Simulation summary

Ca on Ga's site next to interstitial Li in wurtzite GaN (space group P63mc) (charge +1, spin 1/2, about Cs symmetry, nucleus: Ga with 4 N at 1.91 to 2.00 Å, 2.0 Å from the atom with the most spin) was studied in r2SCAN on HSE06 geometries (remark: the isotropic part lacks core polarization; in a test radical the isotropic part was over 25% off the all-electron value), where its gallium-69 contact hyperfine constant equals -68.2 MHz and its ⁶⁹Ga anisotropic hyperfine parameter b (A∥ = a + 2b) equals -2.58 MHz.